Simulation summary

MnCo3C [Pm-3m, no. 221] by r2SCAN meta-GGA → E_form 0.03 eV/atom
Hf2Zr3CSb3 [P63/mcm] by r2SCAN meta-GGA → E_form -0.79 eV/atom